Simulation summary

Formula; Symmetry; Case; Theory; Remark; Computed band gap E_g [eV]
Nb2Ir3; Immm; -; mBEEF; -; 0.00
rhombohedral AuCa2N; R-3m; -; HSE06; doubtful: the k-points may have missed a band edge, or a crossing of bands; 1.26
TiTa2Ru3; P4/mmm; -; MS-PBEl; -; 0.00
tetragonal CuPt; P4/nmm; -; HISS+SOC; -; 0.00
orthorhombic Co2Mg2O5Zn; Imm2; -; PBEsol+DMFT; -; 2.81
Li2CuSn; F-43m; -; r2SCAN; -; 0.00
spinel ZnGa2O4; Fd-3m; at 1.5 GPa; HSE06; -; 4.41
MgAg2Al2; C2/m; at 1.5 GPa; HSE06; -; 0.00